According to HSE06+D3, Mg$_{3}$Al$_{2}$Se$_{6}$ in #166 (temperature: 300, grain: 1) has an average isotopically pure lattice thermal conductivity at room temperature (BTE, HSE06) of 6.26 W/(m·K), a 4ph share of the total scattering rate of heat-carrying phonons at room temperature (HSE06 phonon BTE) of 9.4 % and a phonon MFP at 50% of cumulative κ$_{L}$ at room temperature from the HSE06 Boltzmann transport equation of 29.5 nm.

At the HSE06+D3 level, AlGeTe in #166 shows an average isotopically pure lattice thermal conductivity at room temperature (BTE, HSE06) of 20.18 W/(m·K).

At the HSE06+D3 level, TlHgO in #12 shows an average isotopically pure lattice thermal conductivity at room temperature (BTE, HSE06) of 2.23 W/(m·K).